First-principles data

With r2SCAN meta-GGA, we obtain for a Ga atom (bonded to 4 O; 3.77 Å from the defect) at an O vacancy holding two H (charge 0; as two H on metals; the missing O was bonded to 2 Ga and 1 Zn; nearest metals Ga at 1.7 Å, Ga at 1.9 Å, Zn at 3.4 Å, In at 3.9 Å and Ga at 4.1 Å) in amorphous InGaZnO4 of low density (5.24 g/cm³) (remark: such values missed their lab check; a learned potential made the glass) a quadrupole coupling C_Q of ⁷¹Ga of 15.1 MHz and a field-gradient asymmetry η of 0.58.